First-principles data

Within r²SCAN ΔSCF on r²SCAN+rVV10 geometries, a surface Ga atom (bonded to 3 O, and to O of the adsorbate; 0.1 Å above the adsorbate-free surface's top heavy atom) beside reacted acetylacetone (enol) (split into C5H7O2 (on Ga) and H (on O)) on pristine (010) facet of β-phase Ga2O3 (adsorbate coverage of 0.73 per nm²) (remark: its lab check passed, but had no case like this; the surface is metastable, as it has a lower form; other products may be lower) is found to have a core-level Ga 2p3/2 binding-energy shift (relative to the substrate's own line) of 0.71 eV, an initial-state part of the Ga 2p3/2 shift (relative to the substrate's own line) of 0.57 eV and a final-state (screening) part of the Ga 2p3/2 shift (relative to the substrate's own line) of 0.14 eV.
Within r2SCAN, Os at the Si position in β-Si3N4 (net magnetization 1 μB (q = +1), 0 μB (q = 0)) (remark: such values missed their lab check) is found to have a relaxation energy (charge +1, from the geometry of charge 0) of 0.62 eV, a Huang Rhys factor (charge +1, from the geometry of charge 0) of 13, an effective phonon energy (charge +1, along the +1/0 configuration coordinate) of 36 meV, a relaxation energy (charge 0, from the geometry of charge +1) of 0.65 eV, a Huang Rhys factor (charge 0, from the geometry of charge +1) of 13 and an effective phonon energy (charge 0, along the +1/0 configuration coordinate) of 38 meV.
Within ωB97X-D3(BJ), the reactant complex of the gas-phase reaction CoCp(CO) + Si(OH)(CH3)(OSiH3)2 → CoH(OSi(CH3)(OSiH3)2)Cp(CO) (triplet; second reactant: a molecular model of a silanol beside a methyl; surface modeled: a low-k organosilicate) is found to have an entropy at 298 K and 1 bar relative to the separated reactants of -191.8 J/(mol K), a Co-Si distance (additional bond between the two reactants) of 2.98 Å, a Co-Si Mayer bond order (additional bond between the two reactants) of 0.16, a Co-H distance (additional bond between the two reactants) of 1.93 Å, a Co-H Mayer bond order (additional bond between the two reactants) of 0.16 and a total Hirshfeld charge on the first reactant's atoms of -0.15 e.
Within HSE06 on r²SCAN geometries, a Zn atom (bonded to 4 O; 3.16 Å from the defect) at an O vacancy (charge 0; the missing O was bonded to 3 In; nearest metals In at 1.6 Å, In at 2.0 Å, In at 2.2 Å, Ga at 3.0 Å and Zn at 3.2 Å) in amorphous oxide with a metal composition of In:Ga:Zn = 4:2:3 (remark: such values missed their lab check; a learned potential made the glass) is found to have a quadrupole coupling C_Q of ⁶⁷Zn of 24.7 MHz.
The reaction Cl(g) → Cl(surface) on initially bare Ru(0001), after adsorbing 4.0 Cl per nm² (0.76 nm² cell) was studied in RPBE//r²SCAN+rVV10 (remark: r2SCAN+rVV10 missed its lab check), where its mean reaction energy (from zero up to this coverage) equals -3.32 eV.
NMe3 adsorbed on bare Si(100), with buckled dimers (p(2×2)) (associative (non-dissociative) adsorption at 0.85 nm⁻²) was studied in r²SCAN+rVV10, where its deformation energy of the surface equals 0.32 eV, its deformation energy of the adsorbate equals 0.09 eV, its interaction energy of the deformed adsorbate and surface equals -2.29 eV and its nonlocal dispersion term of the adsorption energy equals -0.33 eV.
Within RPBE, a fully strained (unrelaxed in-plane) epitaxial Os layer on Au(110) (remark: the same calculation in r2SCAN+rVV10 missed its lab check on wetting; two layers have merged into one denser, buckled layer) is found to have an energy per atom to add monolayer 3 from the unstrained bulk metal of 0.43 eV.
Pt at the Ta position in TaSi2 (P6222) was studied in optB86b-vdW on r²SCAN geometries (remark: not checked against measurements), where its solution energy (against bulk Pt and bulk Ta) equals 1.83 eV.
an isolated pair of neutral Na and Cs atoms (lowest electronic state found, head-on collision, by centre-of-mass energy) was studied in scalar-relativistic Hartree-Fock (remark: not checked against measurements; the basis may hold a barely bound electron too tightly), where its distance of closest approach (at 3000 eV) equals 0.3517 Å.
Within RPBE//rev-vdW-DF2, CH3C(C)CH* on Al/Co-terminated CoAl(110) (remark: the same calculation in rev-vdW-DF2 missed its lab check) is found to have a formation energy (against CH4(g) and H2(g)) of 5.45 eV.
the reaction Rh(C2H4)2(Cp)* + O* → Rh(C2H4)2* + cyclo[CH(O)CHCHCHCH]* on Rh(111) was studied in harmonic transition-state theory on RPBE//rev-vdW-DF2 (remark: the barrier may be too low, as DFT didn't follow the whole path; a lower minimum lies just before the saddle; only an estimate, as no saddle converged), where its log10 of the forward rate constant in s⁻¹ (200 °C, per site at unit coverages) equals -1.5, its log10 of the forward rate constant in s⁻¹ (300 °C, per site at unit coverages) equals 1.0 and its log10 of the forward rate constant in s⁻¹ (400 °C, per site at unit coverages) equals 2.8.
Within LAK on r²SCAN geometries, an O atom (bonded to 3 In and 1 Ga; 3.99 Å from the defect) at an O vacancy holding one H (charge +1; as H on metal; the missing O was bonded to 1 In and 2 Ga; nearest metals Ga at 1.9 Å, Ga at 2.1 Å, In at 2.3 Å, Zn at 2.8 Å and Zn at 3.1 Å) in amorphous InGaZnO4 (remark: such values missed their lab check; a learned potential made the glass; includes a lasting rearrangement of the glass) is found to have a quadrupole coupling C_Q of ¹⁷O of 3.32 MHz.
monoclinic HfO2, space group P21/c, with Sc on 3.12% and Nb on 3.12% of cation sites (zero stress, one Hf30ScNbO64 special quasirandom structure (SQS)) was studied in PBEsol (remark: not checked against measurements), where its mean optical permittivity equals 5.02.
Within r2SCAN, O substituting for Mo in an off-center position in Mo3Si (Pm-3n) (remark: not checked against measurements) is found to have a formation energy relative to that of O's most stable site (extreme Mo-rich limit, where a native defect costs no energy) of 0.82 eV, a formation energy relative to that of O's most stable site (extreme Si-rich limit, where a native defect costs no energy) of 0.00 eV and a formation energy relative to that of O's most stable site (chemical potentials midway between their two extremes) of 0.00 eV.
Within HSE06 on r²SCAN+rVV10 geometries, t-phase ZrO2 (P42/nmc) with 3.12% Be (cation-site basis) and 1.56% compensating O vacancies (O-site basis) (zero stress, one Zr31BeO63 special quasirandom structure (SQS)) (remark: not checked against measurements) is found to have a highest filled level relative to the polar Pca21 phase's (aligned at the anions) of -0.09 eV and a lowest empty level relative to the polar Pca21 phase's (aligned at the anions) of 0.40 eV.
the gas-phase dissociative ionization e⁻ + C5Me5H → C9H13 (SMILES CC1=C(C)C(C)=C(C)[CH]1) + CH3⁺ + 2 e⁻ (parent molecule: pentamethylcyclopentadiene) was studied in r²SCAN-D4//ωB97X-D3(BJ), where its thermochemical threshold energy at 0 K equals 12.63 eV.